{"compound": "the gas-phase silylation WCl5 + SiHCl3 → W(SiCl3)Cl4 + HCl", "method": "PW6B95-D3(BJ)//ωB97X-D3(BJ)", "remark": "not checked against measurements; strong spin-orbit coupling is left out", "reaction enthalpy ΔH_r (298 K) [kJ mol⁻¹]": 68.9}